Within r2SCAN+D3(BJ)-ATM+SOC, BeZnTeSe (P1) is found to have an enthalpy of mixing ΔH_mix from the R3m end members BeZnTe2 and BeZnSe2 of 39.33 meV per atom.